First-principles data

monoclinic Sr3Ca3HfO8 (C2/m) was studied in DFT-PBEsol, where its E_f equals -3.09 eV atom⁻¹.

Within DFT (LDA), magnesium at the indium position (site 3 of 5) in triclinic In5Al2P7 (P1) (1-in-10 replacement) (remark: doubtful: it includes the strain energy of another functional's geometry) is found to have a substitution energy of 0.27 eV.